Simulation summary

| Formula | Symmetry | Case | Theory | Remark | Result |
|---|---|---|---|---|---|
| GaInO4Zn | R3m | Rh at the Zn position (RhZn), sublattice concentration 1/7 | GGA-PBEsol | doubtful: the moment doesn't fit the electron count, so bands are partly filled on this k-mesh | total spin magnetic moment of the cell 1.406 μB; maximum site-projected spin moment 0.893 μB |
| Ba3O9W2 | R-3c | Sc at the Ba position (ScBa), sublattice concentration 1/6 | r2SCAN+D3(BJ)-ATM | - | total spin magnetic moment of the cell 1 μB; maximum site-projected spin moment 0.191 μB |
| GeSb2Te4 | R3m | V substituting for Ge, 1 in 4 | rVV10 | - | total spin magnetic moment of the cell 2.995 μB; maximum site-projected spin moment 2.491 μB |
| thortveitite-type In2O7Si2 | - | Ru at the In position (RuIn), sublattice concentration 1/6 | HLE17 | - | total spin magnetic moment of the cell 1.009 μB; maximum site-projected spin moment 0.903 μB |
| Ca2ZnN2 | I4/mmm | Cu substituting for Zn, 1 in 5 | mBJ | doubtful | total spin magnetic moment of the cell 0.000 μB; maximum site-projected spin moment 0.000 μB |
| kyanite (Al2O5Si) | - | W at the Al position (WAl) (site 1 of 4), sublattice concentration 1/8 | BLYP | - | total spin magnetic moment of the cell 3 μB; maximum site-projected spin moment 2.192 μB |
| K2O6Si2Zn | C222_1 | P at the O position (PO) (site 4 of 4), sublattice concentration 1/24 | r²SCAN | - | total spin magnetic moment of the cell 1 μB; maximum site-projected spin moment 0.410 μB |
| AgAuK4P2 | C2/m | neutral P vacancy (VP), 32-atom supercell | r2SCAN+D3(BJ) | - | total spin magnetic moment of the cell 0.901 μB; maximum site-projected spin moment 0.047 μB |
| CaF2 | Pnma | Na at the Ca position (NaCa), sublattice concentration 1/8 | optB88-vdW | - | total spin magnetic moment of the cell 0.999 μB; maximum site-projected spin moment 0.189 μB |
| Mn3O6W | R3 | neutral Mn vacancy (VMn) (site 1 of 3), 40-atom supercell | r2SCAN+rVV10 | - | total spin magnetic moment of the cell 23 μB; maximum site-projected spin moment 4.344 μB |
| O2Ti(B) | C2/m | Er at the Ti position (ErTi) (6-fold site), sublattice concentration 1/12 | r²SCAN | - | total spin magnetic moment of the cell 4 μB; maximum site-projected spin moment 3.306 μB |
| zinc blende TeZn | - | Co at the Zn position (CoZn), sublattice concentration 1/27 | GGA-PBEsol | - | total spin magnetic moment of the cell 3 μB; maximum site-projected spin moment 2.014 μB |
| Cl6ReTl2 | Fm-3m | O at the Cl position (OCl), sublattice concentration 1/24 | GGA-PBEsol | not the ground state | total spin magnetic moment of the cell 9 μB; maximum site-projected spin moment 1.856 μB |
| AgF6PtRb | P312 | O at the F position (OF), 5.56% O doping | r²SCAN | - | total spin magnetic moment of the cell 1 μB; maximum site-projected spin moment 0.468 μB |
| Al2SiS | I-42d | Ni substituting for Al, 1 in 32 | r2SCAN+rVV10 | - | total spin magnetic moment of the cell 1 μB; maximum site-projected spin moment 0.744 μB |
| YZrCu4Si4 | P4/mmm | Fe substituting for Cu, 12.5% Fe | HSE12s | doubtful | total spin magnetic moment of the cell 2.233 μB |
| K2Te5 | C2/m | Sb at the Te position (SbTe) (4-fold site), sublattice concentration 1/20 | MS0 | doubtful: the moment doesn't fit the electron count, so bands are partly filled on this k-mesh | total spin magnetic moment of the cell 0.750 μB; maximum site-projected spin moment 0.064 μB |
| Cl7Nb3Te | - | neutral Cl vacancy (VCl) (site 3 of 3) in a sheet, 33-atom supercell | GGA-PBEsol | - | total spin magnetic moment of the cell 1 μB; maximum site-projected spin moment 0.196 μB |
| MoSe2Te4W2 | P-6m2 | Fe at the Mo position (FeMo), sublattice concentration 1/4 | HSE | - | total spin magnetic moment of the cell 2 μB; maximum site-projected spin moment 3.342 μB |
| Ag3PSe4 | Pmn2_1 | Bi at the Se position (BiSe) (site 1 of 3), sublattice concentration 1/16 | GGA-PBEsol | doubtful: the moment doesn't fit the electron count, so bands are partly filled on this k-mesh | total spin magnetic moment of the cell 0.851 μB; maximum site-projected spin moment 0.169 μB |
| cubic boron nitride | - | Cu on the B site, substituted fraction x = 1/27 | GGA-PBEsol | - | total spin magnetic moment of the cell 2 μB; maximum site-projected spin moment 0.574 μB |
| BSSe | P-1 | As at the Se position (AsSe), sublattice concentration 1/12 | r2SCAN+D3(BJ)-ATM | - | total spin magnetic moment of the cell 1 μB; maximum site-projected spin moment 0.207 μB |
| Ba2In2O5 | P4/mmm | Ge at the In position (GeIn), 25% Ge doping | GGA-PBEsol | doubtful | total spin magnetic moment of the cell 0.125 μB; maximum site-projected spin moment 0.010 μB |
| alpha-N4Si3 | - | Na at the Si position (NaSi) (site 2 of 2), sublattice concentration 1/24 | GGA-PBEsol | doubtful: the cell isn't fully relaxed | total spin magnetic moment of the cell 3 μB; maximum site-projected spin moment 0.420 μB |